First-principles data

We ran r2SCAN meta-GGA on KBaLaVO5 (space group P4/n) and found that its magnetization M is 0.0 μ_B/atom.

When Tb3Ta2B10 (space group P6/mmm) is calculated with DFT (PBE) (remark: 4f moments left out), the magnetization M is 0.0 μ_B/atom.

When RhPSe (space group P213) is calculated with r2SCANh, the magnetization M is 0.0 μ_B/atom.

We ran r2SCAN meta-GGA on Sr2TiReO6 (space group P4/nbm) and found that its magnetization M is 0.0 μ_B/atom.

We ran r2SCAN+rVV10 on KN3 (space group P4/mmm) and found that its magnetization M is 0.0 μ_B/atom.

When Sr2Br3 (space group R3) is calculated with HSEsol, the magnetization M is 0.0 μ_B/atom.

We ran r2SCAN meta-GGA on Li2Cd2O3 (space group C2/m) and found that its magnetization M is 0.0 μ_B/atom.

When LiYRh2 (space group Fm-3m) is calculated with DFT (PBE), the magnetization M is 0.0 μ_B/atom.

We ran r2SCAN+rVV10 on RbPt4Sb2 (space group C2/m) and found that its magnetization M is 0.0 μ_B/atom.

When Nb3Au2 (space group I4/mmm) is calculated with r2SCAN meta-GGA, the magnetization M is 0.0 μ_B/atom.

We ran r2SCAN+rVV10 on BiAlBr6 (space group P-1) and found that its magnetization M is 0.0 μ_B/atom.

When TlFeO2 (space group Ima2) is calculated with r2SCAN meta-GGA, the magnetization M is 0.0 μ_B/atom.

We ran DFT (PBE) on U2N2Se (space group P-3m1) and found that its magnetization M is 0.8 μ_B/atom.

When As4Se3 (space group Pnma) is calculated with r2SCAN+D4, the magnetization M is 0.0 μ_B/atom.

We ran r2SCAN meta-GGA on Co2ZrGe (space group P63/mmc) and found that its magnetization M is 0.0 μ_B/atom.

When Ca2MnTeO6 (space group P21/c) is calculated with r2SCAN+U, the magnetization M is 0.0 μ_B/atom.

We ran r2SCAN meta-GGA on RaPtO3 (space group Pnma) and found that its magnetization M is 0.0 μ_B/atom.

We ran r2SCAN+U+rVV10 on Rb2MgCrCl6 (space group I4/mmm) and found that its magnetization M is 0.4 μ_B/atom.

When ZrOTe (space group P4/nmm) is calculated with r2SCAN meta-GGA, the magnetization M is 0.0 μ_B/atom.

When Sb2O2(SO4) (space group C2) is calculated with DFT (PBE), the magnetization M is 0.0 μ_B/atom.

When Ca7N (space group P-3m1) is calculated with r2SCAN+rVV10, the magnetization M is 0.0 μ_B/atom.

We ran r2SCAN meta-GGA on PbBiO2I (lead bismuth oxyiodide) (space group Cmcm) and found that its magnetization M is 0.0 μ_B/atom.

When ordered Cs0.5Rb0.5K2P (space group R-3m) is calculated with r2SCAN+rVV10, the magnetization M is 0.0 μ_B/atom.

We ran r2SCAN+rVV10 on Cu2Se (copper(I) selenide) (space group R-3m) and found that its magnetization M is 0.0 μ_B/atom.